Calculated properties

Within DFT-LDA, a (100)-oriented surface of Au1 Cu1 Rb2 Te2 (space group No. 12) (8.0 Å slab) is found to have an ionisation energy of 3.71 eV.
A (010)-oriented surface of cobalt phosphosulphide (CoPS) (space group No. 14) (8.0 Å slab) was studied in HSE06 hybrid DFT, where its ionisation energy equals 5.21 eV.
Within N12-SX, the (11-20) surface of Cd3ZnS2Te2 (space group P3m1) (10.7 Å film) is found to have an ionisation energy of 5.72 eV.
The (11-20) surface of LaSeF (space group P63/mmc) (6.3 Å film) was studied in HSE06 hybrid DFT, where its ionisation energy equals 5.15 eV.